First-principles data

With HSE06 hybrid DFT, we obtain for cubic Rb2KScF6 a calculated least direct gap of 8.53 eV, a density of 3.25 g/cm³ and an energy above competing phases of 11 meV/atom. With PBEsol, at the excited state's structure, we obtain for lutetium orthoaluminate perovskite a depth of Ce³⁺'s 5d level below the conduction band of 0.95 eV.